Computed values

Crystal & Space group & System & Theory & Remark & Result \\
\hline
AlN & - & Ti–H defect pair (Ti$_{\mathrm{Al}}$–H$_{\mathrm{i}}$), charge +1, spin 1/2, about Cs symmetry, nucleus: N with 1 H at 1.03 Å, 3 Al at 1.96 to 1.98 Å and 1 Ti at 2.14 Å, 2.14 Å from the atom with the most spin & HSE06 & this charge is never the stable one & ¹⁴N isotropic hyperfine coupling constant -2.87 MHz; axial part b of the ¹⁴N hyperfine interaction (A∥ = a$_{iso}$ + 2b) 1.00 MHz; quadrupolar coupling constant C$_{Q}$ for nitrogen-14 2.29 MHz; quadrupole asymmetry parameter 0.17; net unpaired spin inside the atomic Voronoi polyhedron 0.030 electrons; net s-electron spin within the atom's projector augmented-wave sphere -0.001 electrons \\
wurtzite GaN & P63mc & Cd on Ga's site next to Mn on Ga's site, charge -1, spin 2, about Cs symmetry, nucleus: N with 1 Mn at 1.87 Å, 2 Ga at 1.90 Å and 1 Cd at 2.22 Å, 1.87 Å from the atom with the most spin & r2SCAN on HSE06 geometries & in a test radical the isotropic part was over 25% off the all-electron value & ¹⁴N isotropic hyperfine coupling constant -0.15 MHz; axial part b of the ¹⁴N hyperfine interaction (A∥ = a$_{iso}$ + 2b) -1.76 MHz \\